Calculated properties

* La4Os4AlGa [C2]: r2SCAN meta-GGA ΔEf -0.30 eV per atom